DFT results

We ran r2SCAN-D4//ωB97X-D3(BJ) on the gas-phase dissociative ionization e⁻ + BMe2(OH) → BMe2⁺ + OH + 2 e⁻ (remark: not checked against measurements) and found that its thermochemical threshold at 0 K is 12.22 eV.
We ran r2SCAN+rVV10 on Si_i (within the layer) in free-standing single-layer MoSi2N4 (remark: the same atoms are lower as another defect; not checked against measurements) and found that its formation energy when neutral (from diamond-structure Si) is 7.55 eV.